First-principles data

LAK on r2SCAN geometries predicts that a Ga atom (bonded to 4 O; 3.63 Å from the defect) at interstitial H (charge -1; as H on metal; nearest metals Ga at 1.5 Å, Ga at 2.5 Å, Zn at 2.8 Å, Ga at 3.3 Å and Ga at 3.4 Å) in InGaZnO₄ in a low-density amorphous state at 5.53 g/cm³ (remark: such values missed their lab check; a learned potential made the glass; usually not the lowest form at this charge; includes a lasting rearrangement of the glass) has a C_Q(⁷¹Ga) of 8.1 MHz.

LAK on r2SCAN geometries gives a Ga atom (bonded to 5 O; to 4 O without the defect; 3.78 Å from the defect) at interstitial H (charge -1; as H on metal; nearest metals Zn at 1.7 Å, Zn at 1.7 Å, Zn at 2.4 Å, Zn at 3.1 Å and In at 3.1 Å) in amorphous In-Ga-Zn-O (In:Ga:Zn = 1:3:2) (remark: such values missed their lab check; a learned potential made the glass; usually not the lowest form at this charge) a C_Q(⁷¹Ga) of 9.7 MHz.